First-principles data

## substrate-free HfO₂ film 6 cation layers thick, cut parallel to the (101) plane of the tetragonal P42/nmc crystal, indexed on a 3.6 × 3.6 × 5.2 Å cell, with 2 H2O taken up on each face, doped with 1 La for Hf and 1 interstitial H per 45 Å² cell, dopants in the middle layers
r2SCAN+rVV10 results
remark: not checked against measurements; sensitive to the arrangement of H; its sign can depend on which middle layer the dopants took
change on doping in the vacuum-level step (face with the higher vacuum level before doping minus face with the lower vacuum level before doping): 0.78 eV

## unsupported 6-cation-layer (001) slab cleaved from ferroelectric o-Hf₀.₅Zr₀.₅O₂ (Pca21), polar axis ∥ c, Hf–Zr alternating planes, 1×2 cell, 2(OH⁻ on +P face + H⁺ on −P face), 1 Mg on Hf and 1 V_O per 53 Å² cell, dopants away from both surfaces in the middle layers
r2SCAN+rVV10 results
remark: not checked against measurements; the doped film is only metastable; includes a rearrangement of a face; sensitive to the arrangement of H; its sign can depend on which middle layer the dopants took
change on doping in the vacuum-level step (polarization's positive face minus polarization's negative face): -0.37 eV